Computed values

According to DFT-LDA, indium aluminum carbide (InAl3C3) in #187 has an electronic DOS in a window of about ±0.4 eV centered on the Fermi energy of 0.257 states/eV per atom. According to r2SCAN meta-GGA, the Cd-Zn compound CdZn5 in #187 has an electronic DOS in a window of about ±0.4 eV centered on the Fermi energy of 0.252 states/eV per atom. At the DFT (PBE) level, ordered Ta0.5Nb0.5P in #44 shows an electronic DOS in a window of about ±0.4 eV centered on the Fermi energy of 0.245 states/eV per atom. According to DFT (PBEsol), a neutral Ir vacancy (V_Ir) in Ru-Ir compound RuIr in #123 (supercell of 32 atoms) has an electronic DOS in a window of about ±0.4 eV centered on the Fermi energy of 0.998 states/eV per atom. At the rSCAN level, barium palladium arsenide (BaPd2As2) in #10 shows an electronic DOS in a window of about ±0.4 eV centered on the Fermi energy of 0.376 states/eV per atom. At the MS2 level, a S-on-N substitution (S_N) in Ga2NAs in #160 (1 in every 7 substituted) shows an electronic DOS in a window of about ±0.4 eV centered on the Fermi energy of 0.111 states/eV per atom. At the PBE+D3(BJ) level, Sn2Re2AsS7 in Cm (middle pair) shows an electronic DOS in a window of about ±0.4 eV centered on the Fermi energy of 0.284 states/eV per atom and an E_int of the pair (< 0 for attraction) of 0.165 eV. At the DFT (PBEsol) level, an As-on-P substitution (As_P) (4-fold site) in barium palladium phosphide (BaPd2P2) in #69 (1 in every 12 substituted) shows an electronic DOS in a window of about ±0.4 eV centered on the Fermi energy of 0.387 states/eV per atom. At the DFT-LDA level, a Nb-on-Zr substitution (Nb_Zr) (site 2 of 3) in titanium zirconium nitride (TiZr5N6) in #187 (doped with 20% niobium) shows an electronic DOS in a window of about ±0.4 eV centered on the Fermi energy of 0.311 states/eV per atom. At the WC level, an O-on-N substitution (O_N) (next to 2 Nb and 4 Zr) in zirconium niobium nitride (ZrNbN2) in #51 (doped with 12.5% oxygen) shows an electronic DOS in a window of about ±0.4 eV centered on the Fermi energy of 0.361 states/eV per atom. According to PBE+D3, GaSb in I-4m2 has an electronic DOS in a window of about ±0.4 eV centered on the Fermi energy of 0.410 states/eV per atom. According to RPBE, TiNbCo6 in P4/mmm has an electronic DOS in a window of about ±0.4 eV centered on the Fermi energy of 1.321 states/eV per atom. At the RPBE level, an Au-on-Rh substitution (Au_Rh) in Ru-Rh-Al compound RuRhAl2 in #123 (doped with 25% gold) shows an electronic DOS in a window of about ±0.4 eV centered on the Fermi energy of 0.233 states/eV per atom. At the r2SCAN meta-GGA level, Ni substituting for Pd in Co3Pd in Pmm2 (1 in 8) shows an electronic DOS in a window of about ±0.4 eV centered on the Fermi energy of 0.715 states/eV per atom, a spin polarization P close to the Fermi level of -66.27 %, a total spin moment per cell of 46.83 Bohr magnetons and a largest atomic spin magnetic moment of 2.006 Bohr magnetons. At the PBE+D3 level, cadmium gold phosphide (Cd3AuP6) in #2 shows an electronic DOS in a window of about ±0.4 eV centered on the Fermi energy of 0.263 states/eV per atom. According to rev-vdW-DF2, a Bi-on-Ru substitution (Bi_Ru) in rutile-type RuO2 (doped with 12.5% bismuth) has an electronic DOS in a window of about ±0.4 eV centered on the Fermi energy of 0.642 states/eV per atom.